At the DFT-HSE06 level, Li on Hf's site in HfO2 (Pca21) shows a minimum Li–O interatomic distance in charge state +1 of 1.92 Å, an off-centre displacement of the Li atom at charge +1 of 0.53 Å, a minimum Li–O interatomic distance in charge state 0 of 1.84 Å, an off-centre displacement of the Li atom at charge 0 of 0.54 Å, a minimum Li–O interatomic distance in charge state -1 of 1.92 Å and an off-centre displacement of the Li atom at charge -1 of 0.34 Å.
At the DFT-HSE06 level, Li on In's site in bixbyite In2O3 (Ia-3) (on the 24d site with 6 O neighbours at a mean 2.19 Å) (remark: this charge state isn't settled) shows a minimum Li–O interatomic distance in charge state -2 of 2.11 Å and an off-centre displacement of the Li atom at charge -2 of 0.09 Å.